With r²SCAN+rVV10, we obtain for (0001)-oriented wurtzite Al₀.₆₇Sc₀.₃₃N between short-circuited titanium-terminated TiN(111) electrodes (8 cation planes thick, ordered alloy with zigzag chains of the rarer cation, rock-salt TiN strained to fit the film, abrupt single-domain model, with Mo in place of the metal of the electrode's first plane at its top interface, polarized toward the top interface, at the interface that the polarization points away from) (remark: not checked against measurements; the electrode is strained by up to 5.6%) a distance from the film's outermost cations to the electrode's first plane of 2.46 Å, a buckling of the electrode's first plane of 0.07 Å, a Bader charge of the nearer half of the electrode of 5.75 e/nm², a mean Bader charge of the film's outermost N of -2.18 e and a greatest height of the film's N beyond its outermost cations of 0.87 Å.